film of cubic ScAs(100) on bcc W(100), fit 3 / r2SCAN+rVV10 / interface separation energy: 3.00 J/m^2 / shortest film–substrate distance: 2.51 Å / V_CPD: -0.167 eV
film of monoclinic SrNb2O6(101) on hexagonal WSe2(0001) / r2SCAN+rVV10 / interface separation energy: 0.290 J/m^2 / shortest film–substrate distance: 2.91 Å / potential step due to the interface dipole: 0.345 eV
film of fluorite-type PrH2(110) on tetragonal ZrSiSe(001) / r2SCAN+rVV10 / interface separation energy: 1.07 J/m^2 / shortest film–substrate distance: 2.94 Å / V_CPD: -3.01 eV
R-3m Sr3P2O8(01-12) on Fm-3m SrO(100) / r2SCAN+rVV10 / interface separation energy: 0.717 J/m^2 / shortest film–substrate distance: 2.43 Å / potential step due to the interface dipole: 0.372 eV
film of hexagonal WSe2(0001) on tetragonal BaTiO3(100) / r2SCAN+rVV10 / interface separation energy: 0.539 J/m^2 / shortest film–substrate distance: 2.96 Å / potential step due to the interface dipole: -0.321 eV
film of tetragonal Ta2Ni(211) on monoclinic AlGa3N4(010) [wurtzite (11-20)] / r2SCAN+rVV10 (remark: this method failed a lab check: work of separation) / interface separation energy: 3.29 J/m^2
film of fcc Pt(110) on orthorhombic YGe(010) / r2SCAN+rVV10 / interface separation energy: 4.57 J/m^2 / shortest film–substrate distance: 2.45 Å / V_CPD: 2.84 eV
film of trigonal HfS2(0001) on rhombohedral GaF3(0001) / r2SCAN+rVV10 / interface separation energy: 0.0939 J/m^2 / shortest film–substrate distance: 2.95 Å / potential step due to the interface dipole: 0.00549 eV
film of α2-Ti3Al(10-10) on rutile IrO2(101) / r2SCAN+rVV10 / interface separation energy: 5.91 J/m^2 / shortest film–substrate distance: 1.98 Å / V_CPD: -1.37 eV
film of tetragonal Hf2Ge(101) on tetragonal Hf2Si(101) / r2SCAN+rVV10 / interface separation energy: 4.92 J/m^2 / shortest film–substrate distance: 2.61 Å / V_CPD: 0.0584 eV
Pmn21 WTe2(001) on P-4m2 HgCdTe2(100) [zincblende (110)] / r2SCAN+rVV10 (remark: this method failed a lab check: work of separation) / interface separation energy: 0.253 J/m^2
film of rhombohedral Ba3W2O9(11-20) on P-AuBr(001) / r2SCAN+rVV10 / interface separation energy: 0.277 J/m^2 / shortest film–substrate distance: 2.89 Å / potential step due to the interface dipole: -0.384 eV
film of cubic LaSe(100) on orthorhombic Cu3Sn(001) / r2SCAN+rVV10 / interface separation energy: 1.56 J/m^2 / shortest film–substrate distance: 2.99 Å / V_CPD: -2.33 eV
film of cubic RuAl(100) on tetragonal MoO2(001), fit 4 / r2SCAN+rVV10 / interface separation energy: 3.50 J/m^2 / shortest film–substrate distance: 1.97 Å / V_CPD: -0.128 eV
film of hexagonal Ti(0001) on cubic V3Sb(100), fit 3 / r2SCAN+rVV10 / interface separation energy: 4.40 J/m^2 / shortest film–substrate distance: 2.13 Å / V_CPD: 1.41 eV
film of L21 Co2FeAl(111) on tetragonal Nb4O5(101) / r2SCAN+rVV10 / interface separation energy: 3.03 J/m^2 / shortest film–substrate distance: 1.92 Å / V_CPD: 0.698 eV